Simulation summary

bare Ir(111) slab, surface Ir atom (bonded to 9 Ir, and to C of the adsorbate; 0.1 Å above the adsorbate-free surface's top heavy atom) beside the adsorbed product of the step GaMe3 → GaMe2* + Me*, coverage 0.98 × 10¹⁴ cm⁻² by PBEsol ΔSCF on r²SCAN+rVV10 geometries (remark: its lab check passed, but had no case like this; the product may have lower forms) → binding energy of the Ir 4f7/2 photoemission line (zero at the Fermi level, calibrated using one measured line) 60.48 eV, XPS chemical shift of Ir 4f7/2 from the substrate component -0.32 eV